transition-state theory on RPBE//r²SCAN+rVV10 predicts that the reaction WF6 → WF5* + F* (dissociative adsorption) on bare Pt(111) (1.07 nm² cell) (remark: r2SCAN+rVV10 missed its lab check on barriers; a higher saddle may lie on the way; its electronic state is in doubt) has a log10 of the reaction rate per free site in s⁻¹ from the gas at 1 Torr and 100 °C of -27.5, a log10 of the reaction rate per free site in s⁻¹ from the gas at 1 Torr and 200 °C of -21.4, a log10 of the reaction rate per free site in s⁻¹ from the gas at 1 Torr and 300 °C of -17.3 and a log10 of the reaction rate per free site in s⁻¹ from the gas at 1 Torr and 400 °C of -14.4.
DD-PBE0 predicts that O-site Cl in amorphous In-Ga mixed oxide ([In]:[Ga] = 2:1) (at the oxygen site bound to gallium at 1.87 and 1.89 Å and to indium at 2.41 and 2.47 Å prior to defect formation) (remark: a learned potential made the glass; not checked against measurements; one site in one model; includes a lasting rearrangement of the glass) has a Fermi level, counted upwards from the conduction band minimum, at which the ion takes two electrons and parts into a neutral O vacancy and a distant ion (charge +1) of 0.49 eV.
RPBE on r²SCAN geometries gives Rh migration by the vacancy mechanism in MoP (P-6m2) (on P's site, paired with a vacancy of P) (remark: not checked against measurements; an upper bound; activation energies built on it missed their lab check) a barrier to migration parallel to the (001) plane of 1.82 eV, an upper bound on the 3D migration barrier of 3.21 eV and an energy of the highest solute–vacancy exchange transition state above the lowest-energy solute–vacancy pair of 1.13 eV.
DFT (r2SCAN) predicts that an O atom (bonded to 2 In and 1 Zn; 2.77 Å from the defect) at two interstitial H from a split H2 (charge 0; as one H on metal and a hydroxyl; the metals nearest to either H are Zn at 1.6 Å, Zn at 1.7 Å, In at 2.6 Å, Zn at 2.6 Å and In at 2.6 Å) in amorphous In-Zn oxide (In:Zn = 2:1) (remark: such values missed their lab check; a learned potential made the glass) has a nuclear quadrupole coupling constant C_Q of ¹⁷O of 4.42 MHz and an electric field gradient asymmetry parameter of 0.43.
HSE06 (partly with r²SCAN force constants) + T-matrix predicts that Fe(B) in cubic BN (defect charge -2, spin magnetic moment 3 μ_B) (remark: not checked against measurements; the defect's scattering is probably a little low; a charged defect's resonance can depend on the cell's size; leaves out scattering by the defect's spin or reorientation; from a small supercell, whose images affect the defect strongly) has a lowest phonon scattering resonance frequency (sharp or broad) from phase-shift analysis of 6.9 THz.
r²SCAN+rVV10 gives the band of the umbrella of CH3 bonded to Ga (one mode per cell) at the reacting site after the step GaMe3 → GaMe2* + Me* on bare (110)-oriented Mo (computational cell 1.1 nm² in area) (remark: not checked against measurements; the product may have lower forms) an out-of-plane IR intensity per cell of 0.0 km/mol.
optB88-vdW//rev-vdW-DF2 gives Ni(tmeda)Cl2(ads) + Al(CH3)2Cl(ads) → Ni(tmeda)Cl(ads) + Al(CH3)2Cl2(ads) on NiAl(100) with Al termination (tmeda: tetramethylethylenediamine) (remark: this method puts whole depositions too far uphill) a surface reaction energy ΔE, each adsorbate in its own cell of 0.15 eV.
RPBE//r²SCAN+rVV10 gives the reaction H(g) + F* → HF(g) (abstraction by a radical) at a surface Ge atom on Ge(001)-(2×1):F (slab model with a 2.56 nm² lateral cell) (remark: not checked against measurements) a reaction energy from separated reactants to separated products of -1.55 eV.
HSE06 on r²SCAN geometries gives a Ga atom (bonded to 5 O; to 4 O without the defect; 3.87 Å from the defect) at an O vacancy (charge 0; the missing O was bonded to 3 Ga; nearest metals Ga at 1.9 Å, Ga at 2.2 Å, Ga at 2.4 Å, Ga at 2.6 Å and Ga at 3.9 Å) in indium gallium oxide (amorphous, 1 In per 5 Ga) (remark: such values missed their lab check; a learned potential made the glass) a ⁷¹Ga quadrupole coupling constant (C_Q) of 14.9 MHz.
LAK on r²SCAN geometries predicts that an O atom (bonded to 3 In; 3.54 Å from the defect) at an O vacancy (charge +2; the missing O was bonded to 1 In and 2 Ga; nearest metals Ga at 1.8 Å, In at 2.1 Å, Ga at 2.6 Å, Ga at 3.2 Å and In at 3.3 Å) in indium gallium oxide (amorphous, 1 In per 2 Ga) (remark: such values missed their lab check; a learned potential made the glass; includes a lasting rearrangement of the glass) has a nuclear quadrupole coupling constant C_Q of ¹⁷O of 4.36 MHz.
HSE06 ΔSCF on r²SCAN+rVV10 geometries gives a C atom (in C3H8O2Ti; bonded to 3 H and C; one of 2 alike) of the adsorbed product of the step (O)2Ti(OiPr)2* + H2O → (O)2Ti(OH)(OiPr)* + iPrOH (earlier: Ti(OiPr)4 binds at O-H and loses OiPr as iPrOH, then the grafted group loses OiPr as iPrOH to another O-H) on hydroxylated anatase TiO2(001) at a terminal OH coverage of 4.7 nm⁻² (adsorbed at a surface density of 0.78 × 10¹⁴ per cm²) (remark: not checked against measurements; the real surface's full reconstruction is left out; the product may have lower forms) a core-level C 1s binding-energy shift (relative to C bonded to 3 H and C in gaseous Ti(OiPr)4) of -0.33 eV.
ωB97M-V//r²SCAN+rVV10 gives HCOOH adsorbate on bixbyite Y2O3(111) bearing 3.1 bridging F per nm² from fluorination (coverage 0.52 per nm², reacted: split into CHO2 (on Y) and H (on O), 1 O-H bond opened) (remark: not checked against measurements; other products may be lower) an E_ads for reactive adsorption from the gas phase (negative if exothermic) of -2.76 eV.